DFT results

Task: estimate the r2SCAN on HSE06 geometries result for a substitutional Mg impurity at the Al site neighboring a substitutional Y impurity at the Al site (Mg_Al–Y_Al) in wurtzite aluminum nitride (P6₃mc) (charge 0, spin 1/2, about Cs symmetry, nucleus: N with 4 Al at 1.85 to 1.91 Å, 2.8 Å from the atom with the most spin, mean of 2 alike).
Answer: quadrupolar coupling constant CQ for nitrogen-14 0.14 MHz and spin-up minus spin-down electron count in the atom's Voronoi cell 0.046 electrons